Pd₇Au₃ (C2/m, #12)
functional: r²SCAN
remark: the magnetic order is undecided
maximum on-site magnetic moment: 0.19 μ_B
volume magnetization μ0M: 0.09 T
absolute spin polarisation at the Fermi level: 26 %
ferromagnetic stabilization energy relative to the lowest competing magnetic order: 1 meV per magnetic atom

NbFeGe (P6̄2m, #189)
functional: r²SCAN
maximum on-site magnetic moment: 2.47 μ_B
volume magnetization μ0M: 0.00 T
absolute spin polarisation at the Fermi level: 0.00 %
ferromagnetic stabilization energy relative to the lowest competing magnetic order: -141 meV per magnetic atom

Mn₃(AsO₄)₂ (P2₁/c, #14)
functional: r2SCAN+U
remark: the magnetic order is undecided
maximum on-site magnetic moment: 4.21 μ_B
volume magnetization μ0M: 0.00 T
ferromagnetic stabilization energy relative to the lowest competing magnetic order: -9 meV per magnetic atom

HoCrO₃ (Pnma, #62)
functional: r²SCAN
remark: 4f moments left out
maximum on-site magnetic moment: 2.33 μ_B
volume magnetization μ0M: 0.00 T
ferromagnetic stabilization energy relative to the lowest competing magnetic order: -32 meV per magnetic atom
expt.: ordered moment 7 μB (for Ho, 4.2 K, antiferromagnetic component only)

Zn2Fe2OTe3 (P-4m2)
functional: r²SCAN
maximum on-site magnetic moment: 3.19 μ_B
volume magnetization μ0M: 0.00 T
ferromagnetic stabilization energy relative to the lowest competing magnetic order: -209 meV per magnetic atom

Sr₄NdMn₅O₁₅ (C2/m, #12)
functional: r²SCAN
remark: 4f moments left out
maximum on-site magnetic moment: 2.67 μ_B
volume magnetization μ0M: 0.00 T
absolute spin polarisation at the Fermi level: 0.00 %
ferromagnetic stabilization energy relative to the lowest competing magnetic order: -32 meV per magnetic atom

juangodoyite Na₂Cu(CO₃)₂ (P2₁/c, #14)
functional: r²SCAN
remark: the magnetic order is undecided
maximum on-site magnetic moment: 0.66 μ_B
volume magnetization μ0M: 0.09 T
ferromagnetic stabilization energy relative to the lowest competing magnetic order: 0.0 meV per magnetic atom

Mn₂FeTi₃(PO₄)₆ (R3, #146)
functional: HSE
maximum on-site magnetic moment: 4.36 μ_B
volume magnetization μ0M: 0.37 T
ferromagnetic stabilization energy relative to the lowest competing magnetic order: -1 meV per magnetic atom

MgGaVO4 (Imma)
functional: r2SCAN+U
maximum on-site magnetic moment: 1.55 μ_B
volume magnetization μ0M: 0.00 T
ferromagnetic stabilization energy relative to the lowest competing magnetic order: -3 meV per magnetic atom

Ni2HfO4 (Fd-3m)
functional: r2SCAN+U
maximum on-site magnetic moment: 1.71 μ_B
volume magnetization μ0M: 0.59 T
ferromagnetic stabilization energy relative to the lowest competing magnetic order: 1 meV per magnetic atom

rutile RuO₂
functional: r²SCAN
maximum on-site magnetic moment: 0.75 μ_B
volume magnetization μ0M: 0.00 T
absolute spin polarisation at the Fermi level: 0.00 %
ferromagnetic stabilization energy relative to the lowest competing magnetic order: -30 meV per magnetic atom

Ti₃Co₂Ga₃ (P6̄2m, #189)
functional: r²SCAN
maximum on-site magnetic moment: 0.93 μ_B
volume magnetization μ0M: 0.00 T
absolute spin polarisation at the Fermi level: 0.00 %
ferromagnetic stabilization energy relative to the lowest competing magnetic order: -33 meV per magnetic atom

Y6SbP4 (Cmcm)
functional: r²SCAN
remark: the magnetic order is undecided
maximum on-site magnetic moment: 0.07 μ_B
volume magnetization μ0M: 0.03 T
absolute spin polarisation at the Fermi level: 20 %

Th₂C (Fd3̄m, #227)
functional: r²SCAN
remark: the magnetic order is undecided
maximum on-site magnetic moment: 0.06 μ_B
volume magnetization μ0M: 0.09 T
absolute spin polarisation at the Fermi level: 21 %

Ta₃O₈ (Pmma, #51)
functional: r2SCANh
maximum on-site magnetic moment: 0.22 μ_B
volume magnetization μ0M: 0.08 T
ferromagnetic stabilization energy relative to the lowest competing magnetic order: 2 meV per magnetic atom

Fe₄Si (I4/m, #87)
functional: r²SCAN
maximum on-site magnetic moment: 2.62 μ_B
volume magnetization μ0M: 2.01 T
absolute spin polarisation at the Fermi level: 26 %
ferromagnetic stabilization energy relative to the lowest competing magnetic order: 154 meV per magnetic atom

Cu₅MgO₈ (I4̄m2, #119)
functional: r2SCAN+U
maximum on-site magnetic moment: 0.99 μ_B
volume magnetization μ0M: 0.00 T

Tl₂NiMn₂O₆ (R3̄, #148)
functional: r2SCAN+U
remark: the magnetic order is undecided
maximum on-site magnetic moment: 2.67 μ_B
volume magnetization μ0M: 0.26 T
ferromagnetic stabilization energy relative to the lowest competing magnetic order: -19 meV per magnetic atom

Co3Ga2B2 (Cmmm)
functional: r²SCAN
maximum on-site magnetic moment: 0.92 μ_B
volume magnetization μ0M: 0.40 T
absolute spin polarisation at the Fermi level: 8 %
ferromagnetic stabilization energy relative to the lowest competing magnetic order: 15 meV per magnetic atom

Gd₃YO₆ (Ia3̄, #206)
functional: r²SCAN
maximum on-site magnetic moment: 6.85 μ_B
volume magnetization μ0M: 0.00 T
ferromagnetic stabilization energy relative to the lowest competing magnetic order: -5 meV per magnetic atom

Fe3Ni (P4/mmm)
functional: r²SCAN
maximum on-site magnetic moment: 3.02 μ_B
volume magnetization μ0M: 2.33 T
absolute spin polarisation at the Fermi level: 51 %
ferromagnetic stabilization energy relative to the lowest competing magnetic order: 150 meV per magnetic atom

Ca3LaNi2 (C2/m)
functional: r²SCAN
maximum on-site magnetic moment: 0.11 μ_B
volume magnetization μ0M: 0.00 T
absolute spin polarisation at the Fermi level: 4 %
ferromagnetic stabilization energy relative to the lowest competing magnetic order: 8 meV per magnetic atom

SrV₂O₅ (Pmmn, #59)
functional: r2SCAN+U+rVV10
maximum on-site magnetic moment: 0.71 μ_B
volume magnetization μ0M: 0.00 T
ferromagnetic stabilization energy relative to the lowest competing magnetic order: -18 meV per magnetic atom

GdGaSn₂ (Cmcm, #63)
functional: r²SCAN
maximum on-site magnetic moment: 7.17 μ_B
volume magnetization μ0M: 0.00 T
absolute spin polarisation at the Fermi level: 0.00 %
ferromagnetic stabilization energy relative to the lowest competing magnetic order: -18 meV per magnetic atom